* calcium thorium bromide CaThBr₆ in Pmma, #51: r²SCAN+D3(BJ) enthalpy of formation -2.28 eV per atom
* Tl₂InWO₃F₃ in R3, #146: SCAN+rVV10 (remark: doubtful: it includes the strain energy of another functional's geometry) enthalpy of formation -2.02 eV per atom
* GaAl₃As₃Sb in Amm2, #38: MACE-MPA-0 (machine-learned potential) enthalpy of formation -0.35 eV per atom
* intermetallic Pt₂Co₃Ni₂Al₇ in P2/m, #10: TPSS (remark: doubtful: it includes the strain energy of another functional's geometry) enthalpy of formation -0.70 eV per atom
* scandium selenide Sc₂Se in Pnma, #62: PET-OMat-S (machine-learned potential) enthalpy of formation -1.01 eV per atom
* intermetallic Ti₈AgPdZn₂ in I4/mmm, #139: HSE06 enthalpy of formation -0.23 eV per atom
* silver copper fluoride Ag₂Cu₃F₈ in C2/m, #12: r²SCAN enthalpy of formation -1.57 eV per atom
* rhodium zinc antimonide Rh₃Zn₂Sb in P3̄m1, #164: r²SCAN enthalpy of formation -0.48 eV per atom
* tungsten phosphide W₂P₃ in C2/m, #12: r²SCAN+D3(BJ)-ATM+SOC enthalpy of formation -0.41 eV per atom
* La₂AsTe in R3̄m, #166: PBEsol enthalpy of formation -1.63 eV per atom
* Ag₄B₄TeSSe₆ in P1, #1: PET-OMAD-S (machine-learned potential) enthalpy of formation -0.06 eV per atom
* Sc₂BiSbTe₆ in Pm, #6, two-dimensional crystal, 1 layer: r²SCAN+D3(BJ) enthalpy of formation -0.73 eV per atom
* scandium boride ScB₄ in P4/mbm, #127: r²SCAN enthalpy of formation -0.54 eV per atom
* cobalt zinc silicide Co₂ZnSi in Fm3̄m, #225: LDA (remark: doubtful: it includes the strain energy of another functional's geometry) enthalpy of formation -0.42 eV per atom
* Ti₂Br₄ICl in Pm, #6: MS2 (remark: doubtful: it includes the strain energy of another functional's geometry) enthalpy of formation -1.39 eV per atom
* magnesium antimonide Mg₅Sb in Cmmm, #65: r²SCAN enthalpy of formation -0.11 eV per atom
* NbWS₂Te₂ in Cm, #8: rVV10 enthalpy of formation -0.60 eV per atom
* Sr₄SiGeO₈ in F222, #22: r²SCAN+D3(BJ) (remark: doubtful: it includes the strain energy of another functional's geometry) enthalpy of formation -3.05 eV per atom
* LaNiAu2 in Cmcm: OFR2 (remark: doubtful: it includes the strain energy of another functional's geometry) enthalpy of formation -0.62 eV per atom
* La2TeH4 in R-3m: SCAN+rVV10 (remark: doubtful: it includes the strain energy of another functional's geometry) enthalpy of formation -1.03 eV per atom
* niobium cobalt arsenide Nb₄CoAs in P4/mcc, #124: vdW-DF-C09 (remark: doubtful: it includes the strain energy of another functional's geometry) enthalpy of formation -0.30 eV per atom
* Ca₅As₄P₄ in C2/m, #12: r²SCAN+D3(BJ) enthalpy of formation -1.08 eV per atom
* vanadium tungsten silicide VW₂Si₆ in I4/mmm, #139: r²SCAN-L (remark: doubtful: it includes the strain energy of another functional's geometry) enthalpy of formation -0.23 eV per atom
* In₅NAs₃Sb in Cm, #8: r²SCAN enthalpy of formation -0.20 eV per atom